Simulation summary

| Formula | Symmetry | Method | Result |
|---|---|---|---|
| Cs2In2Cl5 | Imma, #74 | r²SCAN+rVV10 | average Bader volume of Cs 40.8 Å3; average Bader volume of In 28.5 Å3; average Bader volume of Cl 33.3 Å3 |
| La8RuAu2C | P-1, #2 | r²SCAN | average Bader volume of La 30.1 Å3; average Bader volume of Ru 30.5 Å3; average Bader volume of Au 37.0 Å3; average Bader volume of C 18.7 Å3 |